{"formula": "Mg8Cu2AgIn3", "sg": "Cmmm", "xc": "r²SCAN", "calculated band gap E_g [eV]": 0.00}
{"formula": "Sb2Te", "sg": "P-3m1", "xc": "r²SCAN+rVV10", "ω_p,mid/ω_p,max (principal values)": 1, "solar absorptivity of a planar surface [%]": 36, "luminous transmittance in daylight (10 nm film) [%]": 8, "plasmonic figure of merit −ε′/ε″ at 633 nm": 0.11, "633 nm reflectivity [%]": 71, "633 nm reflectivity contrast between light polarizations [points]": 4}
{"formula": "Mn5Fe4Sb2Se5", "sg": "I4/mmm", "xc": "r²SCAN", "formation enthalpy [eV per atom]": -0.49}
{"formula": "BaPdF4", "sg": "Cmc21", "xc": "HSE06", "calculated minimum direct band gap [eV]": 3.81, "calculated band gap in the presence of spin-orbit coupling [eV]": 3.70}
{"formula": "Sr2Bi2O5", "sg": "P21/m", "xc": "DD-r²SCANH with spin-orbit coupling", "DD-r²SCANH direct–fundamental gap difference E_g,dir − E_g [eV]": 0.07}
{"formula": "MgB7", "sg": "Imma", "xc": "r²SCAN+rVV10", "modulus of rigidity (G) [GPa]": 196, "E-modulus [GPa]": 439}
{"formula": "Be4TeSe3", "sg": "P-43m", "case": "(210) surface", "xc": "r²SCAN+rVV10", "γ_surf [J/m²]": 1.08}
{"formula": "Rb2Na2Sn2Sb2BrCl", "sg": "P-3m1", "case": "(10-11)-oriented surface", "xc": "r²SCAN+rVV10", "remark": "may be polar", "γ_surf [J/m²]": 0.47}
{"formula": "Rb4Hf2(O2)F10", "sg": "C2/m", "xc": "r²SCAN+rVV10", "atomic volume [Å³ per atom]": 15.7}
{"formula": "Li2SiP2", "sg": "Fdd2", "case": "(121)-oriented surface", "xc": "r²SCAN", "γ_surf [J/m²]": 0.81}
{"formula": "KSbP2S6", "sg": "P21", "xc": "r²SCAN+rVV10", "ρ [g/cc]": 2.82, "E_hull (compound itself excluded from the hull) [meV/atom]": -28, "cohesive energy [eV per atom]": 3.51}
{"formula": "LaY3O6", "sg": "Ia-3", "xc": "HSE06", "net spin moment [μB per atom]": 0.00}
{"formula": "HfSnO4", "sg": "Pmc21", "xc": "PBE0", "calculated band gap E_g [eV]": 5.16}
{"formula": "GeSi8As7", "sg": "P2/m", "case": "temperature: 300", "xc": "HSE06", "lattice thermal conductivity along the c axis at 300 K (BTE, HSE06) [W/m-K]": 3.94}
{"formula": "CdZnTe2", "sg": "I-42d", "xc": "r²SCAN+rVV10", "formation enthalpy [eV per atom]": -0.52}
{"formula": "Mg4Pt4GeSb3", "sg": "P-43m", "xc": "r²SCAN+rVV10", "formation enthalpy [eV per atom]": -0.70}
{"formula": "ZnMo3Te4", "sg": "P1", "xc": "r²SCAN, on the structure from r²SCANh, of the electrons alone, at long wavelengths", "r2SCAN refractive index": 4.223, "r2SCAN birefringence": 0.295}
{"formula": "WMoO6", "sg": "P4/nmm", "xc": "r²SCAN+U", "ρ [g/cc]": 5.55, "E_hull (compound itself excluded from the hull) [meV/atom]": 23}
{"formula": "Li2HfWN4", "sg": "Pmn21", "xc": "r²SCAN", "calculated band gap E_g [eV]": 2.48}
{"formula": "Ba7Ru2O12", "sg": "P21212", "case": "temperature: 300", "xc": "Boltzmann equation in r²SCAN", "remark": "without scattering by spins", "directionally averaged lattice thermal conductivity κ_L at 300 K from the r2SCAN phonon BTE [W/m-K]": 1.32, "κ_lat along the lowest-conductivity axis (T = 300 K, BTE, r²SCAN) [W/m-K]": 1.17, "κ_L anisotropy (max/min) at 300 K from the r²SCAN phonon BTE": 1.31}
{"formula": "ZrBeGe", "sg": "P63/mmc", "xc": "r²SCAN", "bulk modulus B [GPa]": 137}
{"formula": "BiGa2Te2", "sg": "R3m", "xc": "HSE06+D3", "formation enthalpy [eV per atom]": -0.28}
{"formula": "α-SnSe", "sg": "Pnma", "case": "(100) surface", "xc": "r²SCAN", "γ_surf [J/m²]": 0.13}
{"formula": "Hf2TiGeO8", "sg": "I-4", "xc": "PBE0", "bandgap calculated with the PBE0 hybrid functional [eV]": 5.76}